## Ca₆Si₂O in P2₁/c, #14, Sr incorporated on the Ca sublattice (site 1 of 3), substituted fraction x = 1/24
r2SCAN results
calculated largest gap near E_F: 0.473 eV
calculated energy gap between occupied and unoccupied states: 0.473 eV

## RuNbTa in Fmm2, #42
optB86b-vdW results
ΔE_mix vs. I4/mmm Ta₂Ru and I4/mmm Nb₂Ru: -2.813 meV atom⁻¹

## LuOBr in R-3m, sheet, 2 layers
rVV10 results
conduction-band effective mass: 0.94 m0

## NiSb₂O₆ (nickel antimonate) in P4₂/mnm, #136
PBEsol results
net magnetization: 0.2 μB per atom

## Fe₄Mn₃ in I4/mmm, #139
PBEsol results
transverse sound velocity v_t of the polycrystalline aggregate: 3.467 km/s
Debye temperature from elastic constants: 523.8 K

## Cr4BiSe8 in R-3m, neutral Se vacancy (site 1 of 2), 26-atom cell
r2SCAN results
N(E) within ~0.4 eV of E_F: 0.258 states/eV per atom
spin polarisation of the electronic states near the Fermi level: 88.18 %
net μ_spin per cell: 24.05 μB
maximum site-projected spin moment: 3.220 μB

## MnCa₂I₆, nanosheet
HISS results
CBM depth below vacuum: 2.6 eV

## Cu₃Ni₂Sc₃ in P6̄2m, #189
LDA results
N(E) within ~0.4 eV of E_F: 0.728 states/eV per atom

## Zr6AuSn in Pm-3, Ga substituting for Sn, 1 in 4
PBEsol results
N(E) within ~0.4 eV of E_F: 0.830 states/eV per atom

## (100)-oriented AuCuCs₂Cl₂Br₄ surface in I4/mmm, #139, 7.5 Å thin film
PBEsol results
CBM depth below vacuum: 4.9 eV

## MoWS₂Te₂ in Pm, #6
rev-vdW-DF2 results
ΔE_f: -0.5 eV/atom

## Ir₃Ge in I4/mcm, #140
PBEsol results
bulk modulus: 312 GPa